Computed values

At the PET-OMat-S (machine-learned potential) level, tetragonal BaAuP (I-4m2, No. 119) shows a C<sub>44</sub> of 21.62 GPa, an isotropic Poisson ratio (VRH) of 0.289, a longitudinal wave velocity of the polycrystalline aggregate of 3.339 km/s, a polycrystalline shear wave velocity of 1.818 km/s and an elastic Debye temperature θ<sub>D</sub> of 202.4 K.
At the PET-OMat-S (machine-learned potential) level, tetragonal Ti<sub>2</sub>CrIr<sub>2</sub>NiAl<sub>2</sub> (P-4m2, No. 115) shows a C<sub>44</sub> of 112.6 GPa, an isotropic Poisson ratio (VRH) of 0.325, a longitudinal wave velocity of the polycrystalline aggregate of 5.527 km/s, a polycrystalline shear wave velocity of 2.815 km/s and an elastic Debye temperature θ<sub>D</sub> of 391.5 K.
At the PET-OMat-S (machine-learned potential) level, hexagonal W<sub>3</sub>Co<sub>2</sub>Al<sub>3</sub> (P-62m, No. 189) shows a C<sub>44</sub> of 89.45 GPa, an isotropic Poisson ratio (VRH) of 0.335, a longitudinal wave velocity of the polycrystalline aggregate of 5.187 km/s, a polycrystalline shear wave velocity of 2.585 km/s and an elastic Debye temperature θ<sub>D</sub> of 353.6 K.
According to PET-OMat-S (machine-learned potential), tetragonal Ag<sub>3</sub>PS<sub>4</sub> (I-42m, No. 121) has a C<sub>44</sub> of 18.59 GPa, an isotropic Poisson ratio (VRH) of 0.373, a longitudinal wave velocity of the polycrystalline aggregate of 3.990 km/s, a polycrystalline shear wave velocity of 1.795 km/s and an elastic Debye temperature θ<sub>D</sub> of 214.6 K.
At the MACE-MPA-0 (machine-learned potential) level, tetragonal MnPt<sub>5</sub>Sb (P4/mmm, No. 123) shows a C<sub>44</sub> of 65.93 GPa, an isotropic Poisson ratio (VRH) of 0.352, a longitudinal wave velocity of the polycrystalline aggregate of 4.118 km/s, a polycrystalline shear wave velocity of 1.966 km/s and an elastic Debye temperature θ<sub>D</sub> of 255.5 K.
At the GGA-PBEsol level, tetragonal AuInGa<sub>4</sub>Se<sub>8</sub> (P-42m, No. 111) shows a C<sub>44</sub> of 20.06 GPa, an isotropic Poisson ratio (VRH) of 0.298, a longitudinal wave velocity of the polycrystalline aggregate of 3.341 km/s, a polycrystalline shear wave velocity of 1.793 km/s and an elastic Debye temperature θ<sub>D</sub> of 204.6 K.
At the PET-OMAD-S (machine-learned potential) level, tetragonal ordered Sn<sub>0.125</sub>Si<sub>0.875</sub> (P-4m2, No. 115) shows a C<sub>44</sub> of 47.81 GPa, an isotropic Poisson ratio (VRH) of 0.285, a Vickers hardness H<sub>V</sub> from an empirical formula of 5.995 GPa, a longitudinal wave velocity of the polycrystalline aggregate of 6.594 km/s, a polycrystalline shear wave velocity of 3.618 km/s and an elastic Debye temperature θ<sub>D</sub> of 431.3 K.
At the SevenNet-l3i5 (machine-learned potential) level, KTlZn2Bi2 (P-3m1) shows a C<sub>44</sub> of 5.80 GPa, an isotropic Poisson ratio (VRH) of 0.319, a longitudinal wave velocity of the polycrystalline aggregate of 1.996 km/s, a polycrystalline shear wave velocity of 1.030 km/s and an elastic Debye temperature θ<sub>D</sub> of 108.3 K.
According to SevenNet-0 (machine-learned potential), Hf4NbC3N2 (R-3m) has a C<sub>44</sub> of 137.1 GPa, an isotropic Poisson ratio (VRH) of 0.306, a longitudinal wave velocity of the polycrystalline aggregate of 6.011 km/s, a polycrystalline shear wave velocity of 3.179 km/s and an elastic Debye temperature θ<sub>D</sub> of 462.3 K.
According to PET-OMat-S (machine-learned potential), hexagonal RbLiMoO<sub>4</sub> (P6<sub>3</sub>, No. 173) (remark: doubtful: the cell is unstable against strain in DFT) has a C<sub>44</sub> of 3.89 GPa, an isotropic Poisson ratio (VRH) of 0.341, a longitudinal wave velocity of the polycrystalline aggregate of 3.206 km/s, a polycrystalline shear wave velocity of 1.574 km/s and an elastic Debye temperature θ<sub>D</sub> of 197.8 K.
According to MACE-MPA-0 (machine-learned potential), rhombohedral Mg<sub>2</sub>ZrPbO<sub>6</sub> (R3, No. 146) (on the lattice of Mg2ZrSnO6) has a C<sub>44</sub> of 78.23 GPa, an isotropic Poisson ratio (VRH) of 0.299, a longitudinal wave velocity of the polycrystalline aggregate of 6.532 km/s, a polycrystalline shear wave velocity of 3.495 km/s and an elastic Debye temperature θ<sub>D</sub> of 510.4 K.
At the PET-OMAD-S (machine-learned potential) level, Ga2Al4AsBi5 (P3m1) (on the lattice of Ga2Al4AsSb5) shows a C<sub>44</sub> of 16.66 GPa, an isotropic Poisson ratio (VRH) of 0.364, a longitudinal wave velocity of the polycrystalline aggregate of 3.573 km/s, a polycrystalline shear wave velocity of 1.650 km/s and an elastic Debye temperature θ<sub>D</sub> of 182.6 K.
According to SevenNet-l3i5 (machine-learned potential), LaIr2Ga2 (I4/mmm) has a C<sub>44</sub> of 35.22 GPa, an isotropic Poisson ratio (VRH) of 0.388, a longitudinal wave velocity of the polycrystalline aggregate of 3.794 km/s, a polycrystalline shear wave velocity of 1.620 km/s and an elastic Debye temperature θ<sub>D</sub> of 203.4 K.
At the PET-OMat-S (machine-learned potential) level, Cs3RuO4 (I4/mmm) shows a C<sub>44</sub> of 3.70 GPa, an isotropic Poisson ratio (VRH) of 0.356, a longitudinal wave velocity of the polycrystalline aggregate of 2.885 km/s, a polycrystalline shear wave velocity of 1.363 km/s and an elastic Debye temperature θ<sub>D</sub> of 158.4 K.
At the PET-OMat-S (machine-learned potential) level, La2NiAl4Ge2 (I4/mmm) shows a C<sub>44</sub> of 43.99 GPa, an isotropic Poisson ratio (VRH) of 0.213, a longitudinal wave velocity of the polycrystalline aggregate of 5.121 km/s, a polycrystalline shear wave velocity of 3.093 km/s and an elastic Debye temperature θ<sub>D</sub> of 372.4 K.
At the PET-OMat-S (machine-learned potential) level, NbCo4Ti5 (P4/mmm) shows a C<sub>44</sub> of 62.08 GPa, an isotropic Poisson ratio (VRH) of 0.351, a longitudinal wave velocity of the polycrystalline aggregate of 5.666 km/s, a polycrystalline shear wave velocity of 2.718 km/s and an elastic Debye temperature θ<sub>D</sub> of 376.5 K.
At the EAM (force field) level, Ag8Pb (I4/mmm) shows a C<sub>44</sub> of 31.40 GPa, an isotropic Poisson ratio (VRH) of 0.400, a longitudinal wave velocity of the polycrystalline aggregate of 3.208 km/s, a polycrystalline shear wave velocity of 1.307 km/s and an elastic Debye temperature θ<sub>D</sub> of 166.6 K.
At the PET-OMAD-S (machine-learned potential) level, tetragonal Ta<sub>3</sub>Ir<sub>2</sub> (P4/mmm, No. 123) shows a C<sub>44</sub> of 86.43 GPa, an isotropic Poisson ratio (VRH) of 0.372, a longitudinal wave velocity of the polycrystalline aggregate of 4.220 km/s, a polycrystalline shear wave velocity of 1.905 km/s and an elastic Debye temperature θ<sub>D</sub> of 253.1 K.
According to GGA-PBEsol, cubic IrPb<sub>2</sub> (Fm-3m, No. 225) has a C<sub>44</sub> of 23.87 GPa, an isotropic Poisson ratio (VRH) of 0.368, a longitudinal wave velocity of the polycrystalline aggregate of 3.155 km/s, a polycrystalline shear wave velocity of 1.441 km/s and an elastic Debye temperature θ<sub>D</sub> of 168.3 K.
According to Stillinger-Weber (force field), rhombohedral Hg<sub>4</sub>ZnSe<sub>2</sub>Te<sub>3</sub> (R3m, No. 160) has a C<sub>44</sub> of 15.76 GPa, an isotropic Poisson ratio (VRH) of 0.345, a longitudinal wave velocity of the polycrystalline aggregate of 3.003 km/s, a polycrystalline shear wave velocity of 1.460 km/s and an elastic Debye temperature θ<sub>D</sub> of 157.0 K.
According to SevenNet-l3i5 (machine-learned potential), CoCu5Al4 (P3m1) has a C<sub>44</sub> of 39.10 GPa, an isotropic Poisson ratio (VRH) of 0.362, a longitudinal wave velocity of the polycrystalline aggregate of 5.572 km/s, a polycrystalline shear wave velocity of 2.592 km/s and an elastic Debye temperature θ<sub>D</sub> of 366.5 K.
At the EAM (force field) level, tetragonal Ag<sub>2</sub>CuAl (P4/mmm, No. 123) shows a C<sub>44</sub> of 56.27 GPa, an isotropic Poisson ratio (VRH) of 0.351, a longitudinal wave velocity of the polycrystalline aggregate of 4.687 km/s, a polycrystalline shear wave velocity of 2.244 km/s and an elastic Debye temperature θ<sub>D</sub> of 299.5 K.
According to MACE-MPA-0 (machine-learned potential), hexagonal Hf<sub>6</sub>CrSn<sub>2</sub> (P-62m, No. 189) has a C<sub>44</sub> of 72.78 GPa, an isotropic Poisson ratio (VRH) of 0.292, a longitudinal wave velocity of the polycrystalline aggregate of 3.749 km/s, a polycrystalline shear wave velocity of 2.033 km/s and an elastic Debye temperature θ<sub>D</sub> of 245.3 K.
According to PET-OMat-S (machine-learned potential), trigonal InAl<sub>5</sub>P<sub>3</sub>Sb<sub>3</sub> (P3m1, No. 156) has a C<sub>44</sub> of 26.74 GPa, an isotropic Poisson ratio (VRH) of 0.275, a Vickers hardness H<sub>V</sub> from an empirical formula of 4.476 GPa, a longitudinal wave velocity of the polycrystalline aggregate of 5.040 km/s, a polycrystalline shear wave velocity of 2.809 km/s and an elastic Debye temperature θ<sub>D</sub> of 314.0 K.
At the PET-MAD-S 1.6 (machine-learned potential) level, TaTiSi2 (R-3m) shows a C<sub>44</sub> of 113.0 GPa, an isotropic Poisson ratio (VRH) of 0.327, a longitudinal wave velocity of the polycrystalline aggregate of 5.433 km/s, a polycrystalline shear wave velocity of 2.756 km/s and an elastic Debye temperature θ<sub>D</sub> of 361.4 K.
At the PET-OMat-S (machine-learned potential) level, tetragonal Ni<sub>6</sub>AlSe<sub>2</sub> (I4mm, No. 107) shows a C<sub>44</sub> of 56.04 GPa, an isotropic Poisson ratio (VRH) of 0.317, a longitudinal wave velocity of the polycrystalline aggregate of 5.177 km/s, a polycrystalline shear wave velocity of 2.678 km/s and an elastic Debye temperature θ<sub>D</sub> of 377.1 K.
In experiments on HfO2 (phase not stated), the Poisson's ratio is 0.25 (bulk value). According to MACE-MPA-0 (machine-learned potential), rutile HfO<sub>2</sub> (P4<sub>2</sub>/mnm, No. 136) has a C<sub>44</sub> of 108.3 GPa and an isotropic Poisson ratio (VRH) of 0.289.
At the PET-OMat-S (machine-learned potential) level, trigonal ZrCr<sub>3</sub>Al<sub>2</sub>C<sub>2</sub> (P3m1, No. 156) shows a C<sub>44</sub> of 115.1 GPa, an isotropic Poisson ratio (VRH) of 0.213, a longitudinal wave velocity of the polycrystalline aggregate of 7.028 km/s, a polycrystalline shear wave velocity of 4.246 km/s and an elastic Debye temperature θ<sub>D</sub> of 600.2 K.
At the GGA-PBEsol level, Au3Si (Pm-3m) shows a C<sub>44</sub> of 6.32 GPa, an isotropic Poisson ratio (VRH) of 0.474, a longitudinal wave velocity of the polycrystalline aggregate of 3.213 km/s, a polycrystalline shear wave velocity of 0.709 km/s and an elastic Debye temperature θ<sub>D</sub> of 94.39 K.
According to PET-OMat-S (machine-learned potential), rhombohedral YRhH<sub>6</sub> (R-3m, No. 166) has a C<sub>44</sub> of 26.13 GPa, an isotropic Poisson ratio (VRH) of 0.260, a longitudinal wave velocity of the polycrystalline aggregate of 4.815 km/s, a polycrystalline shear wave velocity of 2.742 km/s and an elastic Debye temperature θ<sub>D</sub> of 448.7 K.
According to MACE-MPA-0 (machine-learned potential), tetragonal MnRhAu (P4/nmm, No. 129) has a C<sub>44</sub> of 64.09 GPa, an isotropic Poisson ratio (VRH) of 0.353, a longitudinal wave velocity of the polycrystalline aggregate of 3.969 km/s, a polycrystalline shear wave velocity of 1.890 km/s and an elastic Debye temperature θ<sub>D</sub> of 252.1 K.
According to GGA-PBEsol, tetragonal ScPt<sub>3</sub>Ge (P4mm, No. 99) (on the lattice of YPt3Ge) has a C<sub>44</sub> of 13.57 GPa.